First-principles data

Within r2SCAN+rVV10, nickel bismuth iodide (Ni4Bi13I6) (No. 71) is found to have a density ρ of 8.03 g/cm³, an energy above the convex hull of competing phases of 29 meV per atom, a cohesive energy of 2.83 eV atom⁻¹ and a density of states at the Fermi level of 0.27 per eV per atom. Cs3Ga8Bi intermetallic (No. 119) was studied in r2SCAN meta-GGA, where its density ρ equals 5.47 g/cm³, its energy above the convex hull of competing phases equals 100 meV per atom, its cohesive energy equals 2.41 eV atom⁻¹ and its density of states at the Fermi level equals 0.24 per eV per atom. Nb6AlTe (Pm-3) was studied in r2SCAN meta-GGA, where its density ρ equals 8.27 g/cm³, its energy above the convex hull of competing phases equals -7 meV per atom, its cohesive energy equals 5.82 eV atom⁻¹ and its density of states at the Fermi level equals 1.28 per eV per atom. NbMoO5Br (No. 8) was studied in r2SCAN+rVV10, where its density ρ equals 4.72 g/cm³, its energy above the convex hull of competing phases equals 64 meV per atom and its cohesive energy equals 5.75 eV atom⁻¹. Within r2SCAN meta-GGA, potassium lithium antimonide (K5Li5Sb2) (No. 156) is found to have a density ρ of 1.63 g/cm³, an energy above the convex hull of competing phases of 38 meV per atom, a cohesive energy of 1.88 eV atom⁻¹ and a density of states at the Fermi level of 0.31 per eV per atom. BaMg2N2 (P-3m1) was studied in r2SCAN meta-GGA, where its density ρ equals 4.52 g/cm³, its energy above the convex hull of competing phases equals 71 meV per atom and its cohesive energy equals 3.75 eV atom⁻¹. wurtzite GeSi was studied in r2SCAN+rVV10, where its density ρ equals 3.95 g/cm³, its energy above the convex hull of competing phases equals 27 meV per atom and its cohesive energy equals 4.41 eV atom⁻¹. Within r2SCAN+rVV10, GeBrF5 (No. 15) is found to have a density ρ of 3.90 g/cm³, an energy above the convex hull of competing phases of 56 meV per atom and a cohesive energy of 3.39 eV atom⁻¹. Within r2SCAN meta-GGA, LiBaHSe (No. 129) is found to have a density ρ of 4.32 g/cm³, an energy above the convex hull of competing phases of 25 meV per atom and a cohesive energy of 3.52 eV atom⁻¹. barium zinc phosphide (BaZn2P2) (No. 62) was studied in r2SCAN+rVV10, where its density ρ equals 5.25 g/cm³, its energy above the convex hull of competing phases equals -127 meV per atom and its cohesive energy equals 3.39 eV atom⁻¹. Within r2SCAN+rVV10, gallium oxide (Ga2O3) (No. 36) is found to have a density ρ of 4.43 g/cm³, an energy above the convex hull of competing phases of 134 meV per atom and a cohesive energy of 4.94 eV atom⁻¹. Experimentally, Ga2O3 (α, R-3c) has a density of 6.44 g/cm³ (X-ray density). Experimentally, Ga2O3 (β, monoclinic, C2/m) has a cohesive energy of 4.9031 eV per atom (0 K). NaUO3F (No. 160) was studied in r2SCAN+rVV10, where its density ρ equals 6.89 g/cm³, its energy above the convex hull of competing phases equals -17 meV per atom and its cohesive energy equals 5.93 eV atom⁻¹.